Q: What does harmonic transition-state theory on RPBE//rev-vdW-DF2 give for the dissociation of adsorbed HCHO into adsorbed HCO and H on Mo(110)?
A: The log10 of the forward rate constant in s⁻¹ (200 °C) is 9.8, the log10 of the forward rate constant in s⁻¹ (300 °C) is 10.4, the log10 of the forward rate constant in s⁻¹ (400 °C) is 10.8, the log10 of the backward rate constant in s⁻¹ (300 °C, per site at unit coverages) is 5.7 and the log10 of the reaction probability per collision from the gas (300 °C) is 0.0.

Task: estimate the harmonic transition-state theory on r2SCAN+rVV10//rev-vdW-DF2 result for the reaction Rh(C2H5)(PF3)2* → Rh(C2H4)(PF3)2* + H* on Rh(111) (remark: the same calculation in rev-vdW-DF2 missed its lab check on barriers; the slab's lower magnetic state isn't used).
Answer: log10 of the forward rate constant in s⁻¹ (200 °C) 7.4, log10 of the forward rate constant in s⁻¹ (300 °C) 8.3, log10 of the forward rate constant in s⁻¹ (400 °C) 8.9 and log10 of the backward rate constant in s⁻¹ (300 °C, per site at unit coverages) 4.3

Q: What does harmonic transition-state theory on r2SCAN+rVV10//rev-vdW-DF2 give for tmm ligand loss from Ru(tmm)(CO)$_3$* to give Ru(CO)$_3$* and tmm* on Ru(10$\bar{1}$5) (tmm: trimethylenemethane) (remark: the same calculation in rev-vdW-DF2 missed its lab check on barriers; an earlier saddle may be higher; it probably has a faster way to split; no saddle was found on the path)?
A: The log10 of the forward rate constant in s⁻¹ (200 °C) is 12.2, the log10 of the forward rate constant in s⁻¹ (300 °C) is 12.6, the log10 of the forward rate constant in s⁻¹ (400 °C) is 12.9, the log10 of the backward rate constant in s⁻¹ (300 °C, per site at unit coverages) is 4.3 and the log10 of the reaction probability per collision from the gas (300 °C) is 0.0.

Task: estimate the harmonic transition-state theory on r2SCAN+rVV10//rev-vdW-DF2 result for the dissociation of BH$_2$N(C(CH$_3$)(NCH$_3$))(CH$_3$)* into Me-amd* and BH$_2$* on Cu(111) (Me-amd: N,N'-dimethylacetamidinate) (remark: the same calculation in rev-vdW-DF2 missed its lab check on barriers).
Answer: log10 of the forward rate constant in s⁻¹ (200 °C) 2.3, log10 of the forward rate constant in s⁻¹ (300 °C) 4.3, log10 of the forward rate constant in s⁻¹ (400 °C) 5.7, log10 of the backward rate constant in s⁻¹ (300 °C, per site at unit coverages) 11.5 and log10 of the reaction probability per collision from the gas (300 °C) -0.3

Task: estimate the harmonic transition-state theory on optB88-vdW//rev-vdW-DF2 result for decomposition of adsorbed Ir(CH$_2$CHCH$_2$)(CO) to adsorbed Ir(CO) and adsorbed CH$_2$CHCH$_2$ on the Ir(111) surface (remark: the same calculation in rev-vdW-DF2 missed its lab check on barriers).
Answer: log10 of the forward rate constant in s⁻¹ (200 °C) 6.1, log10 of the forward rate constant in s⁻¹ (300 °C) 7.2, log10 of the forward rate constant in s⁻¹ (400 °C) 7.9 and log10 of the backward rate constant in s⁻¹ (300 °C, per site at unit coverages) 9.0